Simulation summary

formula & case & functional & remark & shortest bond length In-As [Å] & longest bond length In-As [Å] & bond length In-O (to the adsorbate) [Å] \\
\hline
clean (110) surface of InAs & surface In atom (bonded to 3 As, and to O of the adsorbate; 0.6 Å below the adsorbate-free surface's top heavy atom; one of 2 alike) beside the adsorbed product of the step MoO2Cl2 → MoO2Cl* + Cl*, coverage 0.64 per nm² & r2SCAN+rVV10 & the product may have lower forms & 2.61 & 2.64 & 2.42 \\